{"compound": "CaF2", "space_group": "Pnma", "system": "(100) surface, ending in F over F and 2 Ca, from the bulk band edges", "method": "r2SCAN", "electron affinity [eV]": 0.03}